First-principles data

Task: estimate the HISS result for MoSn₅ (I4/mcm, #140).
Answer: density of states N(E) averaged over approximately E_F ± 0.4 eV 0.166 states/eV per atom

Task: estimate the BEEF-vdW result for neutral H in an interstitial position in Y₄InSe₃ (I4/mmm, #139) (32 atoms/cell).
Answer: density of states N(E) averaged over approximately E_F ± 0.4 eV 0.322 states/eV per atom

Q: What does HSE06 hybrid DFT give for Mg substituting for Zn in BaSr2Zn (C2/m) (1 in 8)?
A: The density of states N(E) averaged over approximately E_F ± 0.4 eV is 0.885 states/eV per atom.

Task: estimate the r2SCAN meta-GGA result for a neutral missing Ag atom in AuAgBiSe₃ (P2₁/m, #11) (24 atoms/cell) (remark: doubtful: the cells may differ in a second way, such as a distortion that only some of them made, so their differences needn't come from the stated change).
Answer: density of states N(E) averaged over approximately E_F ± 0.4 eV 0.129 states/eV per atom

Task: estimate the DFT-LDA result for a neutral Pt interstitial in Ir₂Pt₆GeSi₇ (Pm, #6) (32 atoms/cell).
Answer: density of states N(E) averaged over approximately E_F ± 0.4 eV 0.214 states/eV per atom

Q: What does DFT-LDA give for P substituting for Se (site 1 of 3) in Sc₄SSe₅ (C2/m, #12) (1 of 15 replaced)?
A: The density of states N(E) averaged over approximately E_F ± 0.4 eV is 0.225 states/eV per atom.

Task: estimate the r2SCAN+rVV10 result for LaMn₂Rh₃ (P6/mmm, #191).
Answer: density of states N(E) averaged over approximately E_F ± 0.4 eV 0.666 states/eV per atom, degree of spin polarisation around E_F 10.98 % and largest local spin magnetic moment μ_spin 3.718 μB

Task: estimate the r2SCAN+SOC result for BaAg₂Sb₂ (Cmme, #67).
Answer: density of states N(E) averaged over approximately E_F ± 0.4 eV 0.303 states/eV per atom

Q: What does v2-sregTM give for Ti substituting for Nb in Nb₃Cr₃C (Fd3̄m, #227) (1 of 12 replaced) (remark: doubtful: the average over energy may be far from the value at the Fermi level itself, and can even change the other way)?
A: The density of states N(E) averaged over approximately E_F ± 0.4 eV is 0.757 states/eV per atom.

Task: estimate the HSE06 hybrid DFT result for Co substituting for Al (6-fold site) in Nb₆Al₇ (R3̄m, #166) (1 of 28 replaced).
Answer: density of states N(E) averaged over approximately E_F ± 0.4 eV 0.435 states/eV per atom

Task: estimate the HSE06 hybrid DFT result for Ge₅Si₂C (Pm, #6).
Answer: density of states N(E) averaged over approximately E_F ± 0.4 eV 0.052 states/eV per atom

Task: estimate the HSE06 hybrid DFT result for CrIr (P6̄m2, #187).
Answer: density of states N(E) averaged over approximately E_F ± 0.4 eV 0.667 states/eV per atom

Task: estimate the GGA-PBEsol result for neutral B in an interstitial position in BaPdSb₂ (P2₁/m, #11) (32 atoms/cell).
Answer: density of states N(E) averaged over approximately E_F ± 0.4 eV 0.396 states/eV per atom

Task: estimate the BEEF-vdW result for Fe₄PtPd₃ (Cmmm, #65).
Answer: density of states N(E) averaged over approximately E_F ± 0.4 eV 0.770 states/eV per atom, degree of spin polarisation around E_F -61.72 % and largest local spin magnetic moment μ_spin 2.959 μB

Task: estimate the r2SCAN+rVV10 result for Ti₂Co₄Al₃ (P3̄m1, #164).
Answer: density of states N(E) averaged over approximately E_F ± 0.4 eV 0.409 states/eV per atom, degree of spin polarisation around E_F 30.18 % and largest local spin magnetic moment μ_spin 1.277 μB

Q: What does r2SCAN meta-GGA give for Sr4BiP2 (I-42d)?
A: The density of states N(E) averaged over approximately E_F ± 0.4 eV is 0.743 states/eV per atom.

Task: estimate the r2SCAN meta-GGA result for PtPdAuGa (P4mm).
Answer: density of states N(E) averaged over approximately E_F ± 0.4 eV 0.259 states/eV per atom

Q: What does HSE06 hybrid DFT give for CaCu2O3 (Pmmn)?
A: The density of states N(E) averaged over approximately E_F ± 0.4 eV is 0.199 states/eV per atom.

Q: What does BEEF-vdW give for Sn substituting for Ti (14-fold site) in Ti₄GeN₂ (Cmcm, #63) (1 of 24 replaced)?
A: The density of states N(E) averaged over approximately E_F ± 0.4 eV is 0.537 states/eV per atom.

Task: estimate the r2SCAN meta-GGA result for a neutral Al interstitial in TiAgAl₃ (R3m, #160) (35 atoms/cell).
Answer: density of states N(E) averaged over approximately E_F ± 0.4 eV 0.434 states/eV per atom

Q: What does optB86b-vdW give for LuAgSn (P6̄2m, #189)?
A: The density of states N(E) averaged over approximately E_F ± 0.4 eV is 0.201 states/eV per atom.

Task: estimate the r2SCAN+rVV10+SOC result for a neutral Sr-on-Bi antisite (4-fold site) in SrPd2Bi2 (P-1) (30-atom cell).
Answer: density of states N(E) averaged over approximately E_F ± 0.4 eV 0.459 states/eV per atom

Q: What does revTPSS give for Re substituting for Si (site 2 of 2) in Pd₂Si (P31m, #157) (1 of 9 replaced)?
A: The density of states N(E) averaged over approximately E_F ± 0.4 eV is 0.333 states/eV per atom.

Task: estimate the GGA-PBEsol result for Ag₁₇Cu₃ (P1, #1) (remark: doubtful).
Answer: density of states N(E) averaged over approximately E_F ± 0.4 eV 0.246 states/eV per atom